Simulation summary

Formula; Space group; Functional; Result
hexagonal Mg4RhIrSn2; P-6m2; r2SCAN; "imaginary part of the interband dielectric function at 0.5 eV 22; imaginary part of the interband dielectric function at 0.75 eV 20; imaginary part of the interband dielectric function at 1 eV 15; imaginary part of the interband dielectric function at 1.25 eV 12; imaginary part of the interband dielectric function at 1.5 eV 13; imaginary part of the interband dielectric function at 2 eV 14"
trigonal Ti3NbIn2C2; P3m1; r2SCAN; "imaginary part of the interband dielectric function at 3 eV 15; imaginary part of the interband dielectric function at 5 eV 13"
tetragonal YAgO; P4/nmm; r2SCAN; "imaginary part of the interband dielectric function at 3 eV 4.8; imaginary part of the interband dielectric function at 5 eV 3.7"
AgCu3Se3; R-3; r2SCAN; "imaginary part of the interband dielectric function at 3 eV 4.1; imaginary part of the interband dielectric function at 5 eV 6.8"
orthorhombic IrCu5Ga2; Pbam; r2SCAN; "imaginary part of the interband dielectric function at 0.5 eV 70; imaginary part of the interband dielectric function at 0.75 eV 64; imaginary part of the interband dielectric function at 1 eV 47; imaginary part of the interband dielectric function at 1.25 eV 46; imaginary part of the interband dielectric function at 1.5 eV 31; imaginary part of the interband dielectric function at 2 eV 18"
hexagonal Zr5AlSb3; P63/mcm; r2SCAN; "imaginary part of the interband dielectric function at 0.5 eV 60; imaginary part of the interband dielectric function at 0.75 eV 49; imaginary part of the interband dielectric function at 1 eV 44; imaginary part of the interband dielectric function at 1.25 eV 34; imaginary part of the interband dielectric function at 1.5 eV 31; imaginary part of the interband dielectric function at 2 eV 20"
CaYNi4; F-43m; r2SCAN; "imaginary part of the interband dielectric function at 0.5 eV 48; imaginary part of the interband dielectric function at 0.75 eV 61; imaginary part of the interband dielectric function at 1 eV 58; imaginary part of the interband dielectric function at 1.25 eV 31; imaginary part of the interband dielectric function at 1.5 eV 30; imaginary part of the interband dielectric function at 2 eV 16"
monoclinic Pt2Ge3; P21/m; r2SCAN; "imaginary part of the interband dielectric function at 3 eV 15; imaginary part of the interband dielectric function at 5 eV 9.2"